Calculated properties

With r2SCAN+rVV10, we obtain for Pbca-Hf0.5Zr0.5O2 (antipolar orthorhombic polymorph) (film constrained in plane to the (111) net of the polar phase, biaxially strained by +1%, own lowest-energy orientation, alloy modeled by one Hf16Zr16O64 SQS) a Q_Bader(Hf), mean of 2.73 e, a Q_Bader(Zr), mean of 2.69 e and a Q_Bader(O), mean of -1.36 e.
Calculations on orthorhombic Pca2₁ HfO2 (epitaxially strained to the (001) plane of the polar phase at +3% biaxial strain, in its own lowest-energy orientation) with r2SCAN+rVV10 yield a Q_Bader(Hf), mean of 2.74 e and a Q_Bader(O), mean of -1.37 e.